DFT results

Task: estimate the RPBE//r2SCAN+rVV10 result for the reaction B(CH3)3(g) → B(CH3)2* + CH3* (dissociative adsorption) at the two atoms of one dimer (bare Ge and bare Ge) on Ge(001)-(2×1) with all other surface sites capped by H (2.56 nm² surface cell) (remark: not checked against measurements).
Answer: adsorption energy of the reactant before it reacts (negative values mean binding) 0.35 eV and energy change on going from the separated reactants to the product -0.43 eV

Q: What does RPBE//r2SCAN+rVV10 give for the etch step (*O)SiF3 + H2O(g) → *OH + SiF3(OH)(g) (H2O breaking the last Si-O back bond; once the site has reacted with 2 HF) on silanol-terminated alpha-cristobalite SiO₂ (101) surface, 4.9 OH nm⁻², all single silanols (1.63 nm² surface cell) (remark: not checked against measurements)?
A: The ΔE_ads before reaction (negative if bound) is -0.26 eV, the reaction energy at infinite separation of both reactants and products is -0.14 eV, the ΔE_rxn (separated reactants → adsorbed products, before desorption) is -0.21 eV and the product desorption energy is 0.07 eV.

Task: estimate the RPBE//r2SCAN+rVV10 result for the etch step *AlF2 + HCl(g) → *AlF2-Cl + H (on 1 N) (HCl splitting its H-Cl bond) on AlN(0001), with three F for every four top Al atoms (1.00 nm² surface cell) (remark: not checked against measurements; the polar slab has an unscreened field).
Answer: ΔE_ads before reaction (negative if bound) -0.56 eV

Task: estimate the r2SCAN+rVV10 result for the ligand transfer F* + Al(CH3)3 → CH3* + AlF(CH3)2, which hands CH3 to a top Al atom (originally bonded to 2 O and 2 F) on fluorinated α-phase Al₂O₃(0001) with 10.2 F per square nanometre (1.37 nm² surface cell) (remark: not checked against measurements; the starting site has a lower form).
Answer: ΔE_ads before reaction (negative if bound) -1.50 eV, reaction energy at infinite separation of both reactants and products -0.43 eV, ΔE_rxn (separated reactants → adsorbed products, before desorption) -1.65 eV and product desorption energy 1.21 eV

Task: estimate the r2SCAN+rVV10 result for the reaction SiMe3(NMe2) → SiMe3* + NMe2* (dissociative adsorption) on molybdenum (110) surface with half a monolayer of oxygen adsorbed in three-fold hollows in a (2×1) pattern (1.12 nm² surface cell) (remark: not checked against measurements).
Answer: adsorption energy of the reactant before it reacts (negative values mean binding) -0.87 eV, energy change on going from the separated reactants to the product -1.70 eV and energy change from the separated reactants to the product, at the best site located -2.10 eV

Task: estimate the rev-vdW-DF2//r2SCAN+rVV10 result for the reaction O-H* + SiH2(NEt2)2 → O-SiH2(NEt2)* + HNEt2 (first ligand exchange) on hydroxylated monoclinic HfO2(-111), with 2.3 terminal OH and 2.3 bridging OH per nm² (1.31 nm² cell) (remark: not checked against measurements; the reference surface relaxed to a lower form).
Answer: adsorption energy of the reactant before it reacts (negative values mean binding) -1.03 eV, E_rxn (separated products vs. separated reactants) -0.13 eV and E_rxn at the most stable site found (separated products vs. separated reactants) -1.30 eV

Task: estimate the HSE06-D3(BJ)//r2SCAN+rVV10 result for the reaction SiH4(g) → SiH3* + H* (dissociative adsorption) at the two atoms of one dimer (bare Si and bare Si) on adsorbate-free Si₀.₅Ge₀.₅(001)-(2×1) with its in-plane lattice constrained to that of Si (−2.0%) (2.36 nm² surface cell) (remark: not checked against measurements; one random arrangement of the alloy).
Answer: adsorption energy of the reactant before it reacts (negative values mean binding) -0.64 eV and energy change on going from the separated reactants to the product -2.23 eV

Q: What does HSE06-D3(BJ)//r2SCAN+rVV10 with a ωB97M-V cluster correction give for the etch step (*N)2(*NH)Si(OCH3) + H2O(g) → (*N)2Si(OCH3)(OH)···*NH2 (H2O adding across the Si-N back bond (to *NH)) on β-Si₃N₄(0001) (NH₂: 6.0 nm⁻², NH: 6.0 nm⁻²) (1.50 nm² surface cell) (remark: not checked against measurements)?
A: The ΔE_ads prior to reaction (< 0 when bound) is -0.47 eV and the E_rxn (product minus isolated reactants) is 0.89 eV.

Q: What does ωB97M-V//r2SCAN+rVV10 with a CCSD(T) cluster correction give for the reaction CH4(g) + H* → CH3* + H2(g) (exchange with a surface group; the two bonds swap partners) at a surface Si atom at a step's edge on bilayer-stepped 4H-SiC(0001̄):H surface (2.62 nm² surface cell) (remark: not checked against measurements)?
A: The adsorption energy of the reactant before it reacts (negative values mean binding) is -0.18 eV, the E_rxn (separated products vs. separated reactants) is 0.36 eV, the ΔE_rxn from the separated reactants to the adsorbed products, prior to desorption is 0.30 eV and the desorption energy of the gaseous product is 0.06 eV.

Q: What does r2SCAN+rVV10 give for the etch step (*Si)3Si• + SF4(g) → (*Si)3SiF + SF3(g) (the dangling bond taking F from SF4) on Si(111), with one H on each top Si atom (1.15 nm² cell) (remark: not checked against measurements)?
A: The ΔE_ads prior to reaction (< 0 when bound) is -0.60 eV and the ΔE (separated reactants → adsorbed products) is -1.97 eV.

Q: What does r2SCAN+rVV10 give for the reaction SiH4(g) → SiH3* + H* (dissociative adsorption) at the two atoms of one dimer (bare Si and bare Si) on clean Si(001)-2×1 with a single As atom at the nearest non-bonded equivalent surface site (2.36 nm² surface cell) (remark: not checked against measurements)?
A: The adsorption energy of the reactant before it reacts (negative values mean binding) is -0.44 eV and the energy change on going from the separated reactants to the product is -2.32 eV.

Task: estimate the HSE06-D3(BJ)//r2SCAN+rVV10 result for the ligand transfer F* + Hacac → acac* + HF, which hands acac to the added Zr atom (originally bonded to 6 F) on β-ZrF₄(100) with one additional formula unit of ZrF₄ (1.54 nm² surface cell) (remark: not checked against measurements).
Answer: ΔE_ads before reaction (negative if bound) -1.49 eV and overall reaction energy for the lowest-energy surface structure found, separated reactants to separated products -0.90 eV

Q: What does HSE06-D3(BJ)//r2SCAN+rVV10 give for the reaction In(CH3)3(g) + H* → In(CH3)2* + CH4(g) (exchange with a surface group; the molecule's C atom bonds to the surface group's H atom, and the rest of the molecule stays on the surface) at a surface N adatom on 2×2-reconstructed InN(0001) surface with N adatoms and H coverage (1.30 nm² surface cell) (remark: not checked against measurements)?
A: The adsorption energy of the reactant before it reacts (negative values mean binding) is -0.87 eV, the E_rxn (separated products vs. separated reactants) is -0.90 eV, the ΔE_rxn from the separated reactants to the adsorbed products, prior to desorption is -1.18 eV and the desorption energy of the gaseous product is 0.28 eV.

Task: estimate the r2SCAN+rVV10 result for the ligand transfer F* + Hhfac → hfac* + HF, which hands hfac to a top Hf atom (originally bonded to 6 F) on (100) facet of HfF₄ (1.52 nm² surface cell) (remark: not checked against measurements).
Answer: ΔE_ads before reaction (negative if bound) -1.58 eV, reaction energy at infinite separation of both reactants and products -0.75 eV, ΔE_rxn (separated reactants → adsorbed products, before desorption) -1.35 eV and product desorption energy 0.59 eV

Task: estimate the HSE06-D3(BJ)//r2SCAN+rVV10 result for the reaction SiMe3(NMe2) → SiMe3* + NMe2* (dissociative adsorption) on bare MgO(100) (1.41 nm² cell) (remark: not checked against measurements).
Answer: adsorption energy of the reactant before it reacts (negative values mean binding) -1.13 eV and energy change on going from the separated reactants to the product -0.07 eV

Q: What does RPBE//r2SCAN+rVV10 give for the reaction GaCl3(g) → GaCl2* + Cl* (dissociative adsorption; GaCl2 goes to the Ga atom and Cl to the As atom) at a threefold atom at the trench's edge and the dimer atom that it bears (bare Ga and bare As) on clean β2(2×4) reconstruction of GaAs(001) (2.55 nm² surface cell) (remark: not checked against measurements)?
A: The adsorption energy of the reactant before it reacts (negative values mean binding) is -0.69 eV and the energy change from the separated reactants to the product, at the best site located is -0.12 eV.

Task: estimate the ωB97M-V//r2SCAN+rVV10 result for the reaction S-H* + Hf(NMe2)4 → S-Hf(NMe2)3* + HNMe2 (first ligand exchange) on zinc-blende ZnS(110), with one H2S for each top Zn, a third of them split into SH and H (1.22 nm² surface cell) (remark: not checked against measurements; the reference surface relaxed to a lower form).
Answer: adsorption energy of the reactant before it reacts (negative values mean binding) -0.90 eV, E_rxn (separated products vs. separated reactants) -1.48 eV, E_rxn at the most stable site found (separated products vs. separated reactants) -1.56 eV, ΔE_rxn from the separated reactants to the adsorbed products, prior to desorption -2.26 eV and desorption energy of the gaseous product 0.78 eV

Task: estimate the rev-vdW-DF2//r2SCAN+rVV10 result for the etch step Br2(g) → Br (on 1 In and 1 Zn) + Br (on 1 O) (Br2 breaking its Br-Br bond) on clean a-InGaZnO₄ surface (1.16 nm² surface cell) (remark: not checked against measurements; one patch of a glass that a learned potential made).
Answer: ΔE_ads prior to reaction (< 0 when bound) -1.32 eV and E_rxn (product minus isolated reactants) -0.93 eV

Task: estimate the rev-vdW-DF2//r2SCAN+rVV10 result for the ligand transfer F* + AlCl(CH3)2 → CH3* + AlFCl(CH3), which hands CH3 to a top Al atom (originally bonded to 6 F) on α-AlF3(01-12) at its sixfold site (1.92 nm² cell) (remark: not checked against measurements).
Answer: ΔE_ads before reaction (negative if bound) -1.92 eV, reaction energy at infinite separation of both reactants and products 0.08 eV, ΔE_rxn (separated reactants → adsorbed products, before desorption) -2.38 eV and product desorption energy 2.46 eV

Task: estimate the RPBE//r2SCAN+rVV10 result for the reaction O-H* + SiMe3(NMe2) → O-SiMe3* + HNMe2 (first ligand exchange) on hydroxylated monoclinic ZrO2(-111), with 2.3 terminal OH, 2.3 bridging OH and 2.3 H2O per nm² (1.33 nm² supercell) (remark: not checked against measurements).
Answer: ΔE_ads of the pre-reaction complex (negative when bound) 0.49 eV, energy of reaction ΔE_r (reactants and products both separated) -0.16 eV, ΔE from infinitely separated reactants to infinitely separated products for the best of the sites tested -0.23 eV, energy of the adsorbed products relative to the separated reactants, prior to desorption 0.31 eV and desorption energy of the gas-phase product -0.47 eV

Q: What does rev-vdW-DF2//r2SCAN+rVV10 give for the reaction O-H* + MoO2Cl2 → O-MoO2Cl* + HCl (first ligand exchange) on hydroxylated cubic bixbyite In₂O₃(111) with 3.4 bridging OH groups per nm² (1.78 nm² surface cell) (remark: not checked against measurements; a more strongly bound state lies off this path)?
A: The adsorption energy of the reactant before it reacts (negative values mean binding) is -1.58 eV.